Computed values

NiNbP2 (space group #194) by DFT-PBEsol => calculated Eg 0.00 eV
2H-zinc sulfide, -2.4% uniaxial deformation along [11-20] by DFT-PBEsol => calculated Eg 2.07 eV [experiment: unstrained ZnS (2H, P63mc): band gap = 3.91 eV (2 K, gap at Gamma)]
Na2ScSbTe4 (space group #10) by DD-r²SCANH => calculated Eg 1.59 eV
LaY2Cd (space group #123), lattice fixed to that of LaY2In by hybrid DFT (HSE06) => calculated Eg 0.00 eV